First-principles data

RPBE predicts that a P adatom on Al(100) (remark: not checked against measurements) has an adsorption energy from the free atom (negative if bound) of -4.202 eV.